Computed values

a single helium atom on a perfect, unsupported hexagonal SiO2 double layer (at the physisorption minimum) was studied in r2SCAN+rVV10, where its calculated E_gap(Γ) for a sheet supercell of 84 atoms equals 6.10 eV.
one Ar atom on free-standing monolayer h-BN with a four-atom hole (one N and its three neighbours) whose 6 rim atoms each carry one H (at the physisorption minimum) was studied in HSE06-D3(BJ) on r2SCAN+rVV10 geometries, where its calculated E_gap(Γ) for a sheet supercell of 74 atoms equals 5.52 eV.
one Se atom on free-standing monolayer 1H-WS2 with one S vacancy in the upper face (where it lands from above) was studied in HSE06-D3(BJ) on r2SCAN+rVV10 geometries, where its calculated E_gap(Γ) for a sheet supercell of 80 atoms equals 2.33 eV.
one Cl2 molecule on free-standing monolayer h-BN with a triangular nine-atom hole (six B and three N) whose 9 rim atoms each carry one H (at the physisorption minimum) was studied in HSE06-D3(BJ) on r2SCAN+rVV10 geometries, where its calculated E_gap(Γ) for a sheet supercell of 96 atoms equals 2.93 eV.
Within r2SCAN+rVV10, a single CO2 molecule on a pristine freestanding hexagonal SiO2 bilayer (saddle-point configuration for penetration) is found to have a calculated E_gap(Γ) for a sheet supercell of 84 atoms of 6.11 eV.
Within HSE06-D3(BJ) on r2SCAN+rVV10 geometries, an individual Ar atom on a defect-free, free-standing trigonal prismatic (1H) MoSe2 monolayer (at the physisorption minimum) is found to have a calculated E_gap(Γ) for a sheet supercell of 81 atoms of 1.92 eV.
Within HSE06-D3(BJ) on r2SCAN+rVV10 geometries, one Ne atom on free-standing monolayer h-BN with a triangular nine-atom hole (six B and three N) whose 9 rim atoms each carry one H (saddle-point configuration for penetration) is found to have a calculated E_gap(Γ) for a sheet supercell of 96 atoms of 5.36 eV.
one He atom on free-standing pristine monolayer 1T-PtSe2 (at the transition state for passing through) was studied in HSE06-D3(BJ) on r2SCAN+rVV10 geometries (remark: bonds of the sheet break open), where its calculated E_gap(Γ) for a sheet supercell of 48 atoms equals 1.00 eV.